DFT results

LAK on r²SCAN geometries run on amorphous InGaZnO4 (cooled at 270 K/ps), In atom (bonded to 6 O; 4.00 Å from the defect) at interstitial H (charge -1; as a hydroxyl; nearest metals Ga at 2.4 Å, In at 2.5 Å, Zn at 2.6 Å, In at 2.7 Å and Zn at 2.7 Å) (remark: such values missed their lab check, which had only other elements; a learned potential made the glass; it may ionize in a larger cell; metals trap two of the electrons, and in HSE06 such forms are almost never as stable as charge +1; includes a lasting rearrangement of the glass) finished: C_Q(¹¹⁵In) = 122 MHz